DFT results

Formula	System	Method	Remark	Solution energy (taking up hexagonal Nd2O3 and giving off monoclinic HfO2) [eV per Nd]	Vacuum-level offset of the doped film minus that of the undoped film (dopant-side face relative to the opposite face) [eV]
isolated slab with 6 metal-atom layers built from bulk P42/nmc HfO₂ in the (101) orientation	orientation given for a 3.6 × 3.6 × 5.2 Å bulk cell, uncapped, neodymium doping in the outermost cation plane, 2 Nd in place of Hf with 1 oxygen vacancy per 45 Å² cell	r²SCAN+rVV10	not checked against measurements; the doped film is only metastable	-1.079	-0.31